Simulation summary

| compound | case | theory | remark | result |
|---|---|---|---|---|
| gaseous RhO | name: rhodium monoxide | ωB97M-V//ωB97X-D3(BJ) | not checked against measurements; unsure, as CCSD(T) disagrees; may be wrong, to judge by measurements | adiabatic electron affinity 1.20 eV |
| gas-phase reaction BMe2I → BMeI + Me | - | a collision-limit estimate on ωB97M-V//PBE0-D3(BJ) | not checked against measurements | log10 of an upper bound on the high-pressure rate constant in s⁻¹ (200 °C) -30.2; log10 of an upper bound on the high-pressure rate constant in s⁻¹ (300 °C) -21.7; log10 of an upper bound on the high-pressure rate constant in s⁻¹ (400 °C) -15.7 |
| gas-phase abstraction reaction of SiH₂Cl₂ with CH₃ to give SiHCl₂ and CH₄ | - | PW6B95-D3(BJ)//ωB97X-D3(BJ) | - | reaction enthalpy at 298 K -63.9 kJ/mol |
| bare RuAl(110) | N atom (bonded to C and N, and to Ru of the surface) of intact adsorbed benzotriazole, coverage 1.00 per nm² | r2SCAN+rVV10 | - | bond length N-C 1.37 Å; bond length N-N 1.37 Å; bond length N-Ru (to the surface) 2.18 Å; height above the adsorbate-free surface's top heavy atom 1.9 Å |